First-principles data

Within DFT-HSE06, Sc5Ni2Sn [Fmmm] is found to have a density of states within about 0.4 eV of the Fermi energy of 0.812 states/eV per atom. Neutral antisite Ti on the vanadium sublattice (Ti_V) (next to 4 Ir and 4 V) in TiV2Ir [F-43m] (periodic cell with 32 atoms) was studied in DFT-r2SCAN, where its average nearest-neighbor outward relaxation at the defect site equals 0.027 Å and its greatest distance moved by any host atom equals 0.043 Å. O replacing F (O_F) in potassium tetrafluoroargentate(III) [I4/mcm] (x_O = 12.5%) was studied in CAM-B3LYP, where its calculated energy of the lowest unoccupied state relative to the highest occupied state equals 6.339 eV, its net spin magnetisation per cell equals 1 μ_B and its maximum spin magnetic moment on a single atom equals 0.833 μ_B. Br replacing Te (Br_Te) in Y5Te [P4/mmm] (substituted fraction x = 1/4) was studied in DFT-r2SCAN, where its substitutional energy equals 0.8 eV. Within mBEEF, a (001) slab of LiUN2 [I4_1/amd] (13.8-Å-thick slab) is found to have a calculated band-gap energy of 0.0 eV. Within r2SCAN+SOC, HfTi7N8 [C2/m] is found to have a density of states within about 0.4 eV of the Fermi energy of 0.416 states/eV per atom. Sc5Si6 [P2/m] was studied in DFT (LDA), where its density of states within about 0.4 eV of the Fermi energy equals 0.464 states/eV per atom. Ba2TiRuO6 [Fm-3m] was studied in PBEsol+DMFT, where its largest persistent d-electron local moment in the paramagnet equals 1.582 μ_B and its maximum equal-time d-shell moment equals 2.007 μ_B. A neutral As vacancy (V_As) in ScPd7As2 [I4/mmm] (periodic cell with 30 atoms) was studied in N12, where its density of states within about 0.4 eV of the Fermi energy equals 0.362 states/eV per atom. Y replacing Sc (Y_Sc) (site 3 of 5) in Sc5Cu5O13 [P1] (x_Y = 20%) was studied in DFT-r2SCAN, where its lattice constant a equals 5.806 Å, its length of lattice vector b equals 5.968 Å, its unit-cell edge length c equals 8.843 Å, its average distance from the impurity site to the 7 nearest atoms equals 2.298 Å and its atomic volume change ΔΩ/Ω_0 equals 3.162 %. Within DFT-PBEsol, a neutral H interstitial (H_i) in Ca3InN3 [P6_3/m] (periodic cell with 28 atoms) is found to have a net spin magnetisation per cell of 0.933 μ_B and a maximum spin magnetic moment on a single atom of 0.044 μ_B. As replacing Ga (As_Ga) in chromium gallium carbide MAX phase (substituted fraction x = 1/8) was studied in DFT-PBEsol, where its density of states within about 0.4 eV of the Fermi energy equals 0.910 states/eV per atom, its net spin magnetisation per cell equals 0.031 μ_B and its maximum spin magnetic moment on a single atom equals 0.432 μ_B.